| Formula | System | Method | Remark | H binding energy, E$_{F}$ at the top of the Al$_{0.25}$Ga$_{0.75}$N valence band, reference interstitial H 5.7 Å into amorphous Si$_{3}$N$_{4}$, positive when bound [eV] |
|---|---|---|---|---|
| nitrogen dangling bond with two Si neighbours and one Al neighbour plus an added H atom, near the interface of Si$_{3}$N$_{4}$ grown on the polar faces of Al$_{0.25}$Ga$_{0.75}$N | interface 1, a-Si$_{3}$N$_{4}$ on the metal face of Al$_{0.25}$Ga$_{0.75}$N(0001), 1.1 Å into the Si$_{3}$N$_{4}$ | HSE06 | one site in one model; the carrier is trapped on other atoms nearby; a lower structure may be missing; not checked against measurements | 0.00 |